Simulation summary

Within DFT-r2SCAN, Fe₈Nb₂Sc₃Zn₂ (space group #82) is found to have a shear modulus of elasticity of 63 GPa and a Young's modulus of elasticity of 162 GPa. F₇GaPd (space group #14) was studied in r²SCAN+rVV10, where its enthalpy of formation equals -2.06 eV per atom. O₄SiZn₂ (space group #31) (NM calculation) was studied in r²SCAN+rVV10, where its computed electronic band gap equals 3.36 eV. When O4SiZn2 (willemite, R-3) is measured, the band gap is 5.4 eV. Within DFT-r2SCAN, CoP₂ (space group #205) is found to have a ρ_calc of 5.06 g/cm^3, an energy above the convex hull of competing phases of 253 meV atom⁻¹, a cohesive energy (E_coh) of 4.10 eV per atom and an electronic density of states at the Fermi level N(EF) of 0.96 per eV per atom. Experimentally, CoP2 (monoclinic, P21/c) has a density of 5.08 g/cm³ (300 K).